Calculated properties

wurtzite aluminum nitride, Ti–Li defect pair (Ti_Al–Li_Al), charge -2, spin 1/2, about Cs symmetry, nucleus: Al with 4 N at 1.86 to 1.92 Å, 3.26 Å from the atom with the most spin, mean of 2 alike; DD-PBE0 on HSE06 geometries (remark: the isotropic part lacks core polarization); isotropic ²⁷Al HFCC 10.7 MHz; ²⁷Al anisotropic hyperfine constant b (A∥ = a + 2b) 0.91 MHz
α-alumina, N–Mg defect pair (N_O–Mg_Al), charge +3, spin 1/2, about C1 symmetry, nucleus: Al with 6 O at 1.84 to 1.97 Å, 2.73 Å from the atom with the most spin; HSE06 (remark: the isotropic part lacks core polarization); isotropic ²⁷Al HFCC 17.8 MHz; ²⁷Al anisotropic hyperfine constant b (A∥ = a + 2b) 2.38 MHz